formula  symmetry  system  theory  remark  electron affinity (EA) [eV]
BiNbO4  C2/c  (010) surface, 16.8 Å film  LDA  -  5.2
SiBiTe3  P-31m  sheet, 2 layers  rVV10  -  4.3
Sr₂NiO₃Cl  -  thin (100)-oriented layer, around 8 Å in thickness  HSE06  doubtful  4.6
La₂GeI₂  R-3m, No. 166  two-dimensional crystal, thickness of 3 layers  rev-vdW-DF2  -  4.6
CaAgSb(010) surface  Pnma, No. 62  6.8 Å thick film  LDA  -  4.1
W₃MoS₄Te₄  Cm, No. 8  two-dimensional crystal, thickness 1 layer  LDA  -  4.0
Ba₂TaN₃(001) surface  C2/c, No. 15  13.2 Å thick film  r2SCAN  -  1.4
CuC₄N₂H₄Cl₂  -  zinc substituting for copper (Zn_Cu) in a sheet, 1 of 4 replaced  r2SCAN+D3(BJ)-ATM  -  4.7
Zr₂PtGe₂(100) surface  P4/mbm, No. 127  6.5 Å thick film  optB88-vdW  -  3.7
In₂SeS  -  neutral indium vacancy (V_In) (next to 1 In, 2 S and 1 Se) in a sheet, 32 atoms per supercell  HISS  doubtful  6.5
InScN₂(010) surface  Pmc2₁, No. 26  12.2 Å thick film  r2SCAN  -  3.9
MgCdSSe(100) surface  Pmn2₁, No. 31  10.4 Å thick film  r2SCAN+D3(BJ)  -  3.6
Li₂ThBr₆  P-31m, No. 162  two-dimensional crystal, thickness of 2 layers  rVV10  -  3.6
fluorite-type HgF₂(110) surface  -  15.7 Å thick film  PBEsol  -  6.4
HfS  I41md  (110) surface, 8.3 Å film  r2SCAN  -  2.8
LiAuH2  R-3m  (11-20) surface, 4.7 Å film  r2SCAN  -  3.2
Rb₂PtAs₂(100) surface  Cmcm, No. 63  13.2 Å thick film  HLE16  -  2.1
Cs₃AuGe₄(100) surface  Pmmn, No. 59  17.8 Å thick film  r2SCAN+D3(BJ)  -  1.8
Ge₂Bi₂Se₅(010) surface  Cm, No. 8  8.6 Å thick film  r2SCAN  -  4.3
Cs2Sb  Pnma  (110) surface, 8.8 Å film  r2SCAN+D3(BJ)-ATM  -  1.3
Fe2HfF8  I-42m  (110) surface, 3.5 Å film  r2SCAN  doubtful: the run may have ended in a false, metastable or unconverged electronic or spin state  5.8
Pd2Se3  Cmcm  sheet, 3 layers  TASK  -  4.2
Mg₂Ga₂S₂Se₃  P-3m1, No. 164  two-dimensional crystal, thickness of 2 layers  rVV10  -  4.6
ZnTeMoO₆  P2₁2₁2, No. 18  two-dimensional crystal, thickness 1 layer  HSE06+D3  -  4.4
SiC  -  phosphorus substituting for silicon (P_Si) in a sheet, 4.17% P-doped  PBEsol  -  2.9
InGaAl₃P₅(100) surface  Imm2, No. 44  7.8 Å thick film  HSE06  -  4.0
RbAlS₂(110) surface  Ama2, No. 40  13.1 Å thick film  PBEsol  -  2.7
KVCl₆(110) surface  F-43m, No. 216  6.8 Å thick film  r2SCAN  -  6.4
Sr₂RuH₆(110) surface  Fm-3m, No. 225  10.6 Å thick film  LDA  -  2.0
GeSiC₂(100) surface  Ama2, No. 40  7.9 Å thick film  rMS-RPBEl  -  4.5
CsRb₂MgBr₅(100) surface  Immm, No. 71  10.5 Å thick film  LDA  -  2.3
ScSe2  -  Zr substituting for Sc in a sheet, 1 in 12  HISS  -  4.7